DFT results

* Zn4S2SeTe [P1], P1 configuration, 50% heteroatomic pairs: Stillinger-Weber (force field) configurational energy (Cm ordering taken as zero) 5.992 meV per atom
* ordered WSe1.5S0.5 [R3m]: r2SCAN+D3(BJ) configurational energy (Cm ordering taken as zero) -0.336 meV per atom
* WNbCN [Fdd2]: r2SCAN+SOC (remark: doubtful: it includes the strain energy of another functional's geometry) configurational energy (Cm ordering taken as zero) 0.077 meV per atom
* AlGa2InSb4 [P1], P1 configuration, 56% heteroatomic pairs: r²SCAN configurational energy (Cm ordering taken as zero) 0.869 meV per atom